Task: estimate the DFT-r2SCAN result for Ru diffusion along the Σ3(112)[1$\bar{1}$0] symmetric tilt GB in fcc Rh (remark: this method missed its lab check).
Answer: E(substitutional Ru) − E(most stable Ru state there) 0.00 eV, excess energy of the Ru_Rh–V_Rh defect complex over the most favorable Ru state there 1.50 eV and excess energy of interstitial or interstitialcy Ru over the most favorable Ru state there 2.58 eV

Task: estimate the DFT-r2SCAN result for Ru diffusion along the bcc Mo Σ3[1$\bar{1}$0](112) STGB (remark: this method missed its lab check).
Answer: E(substitutional Ru) − E(most stable Ru state there) 0.00 eV and excess energy of the Ru_Mo–V_Mo defect complex over the most favorable Ru state there 2.46 eV